Calculated properties

crystal; system; functional; vibrational zero-point energy [eV]
gaseous Pd(PF3)3⁻; doublet, anion of: tris(trifluorophosphine)palladium; ωB97X-D3(BJ); 0.803
gaseous Mo(PF3)5⁺; doublet, cation of: pentakis(trifluorophosphine)molybdenum; ωB97X-D3(BJ); 1.496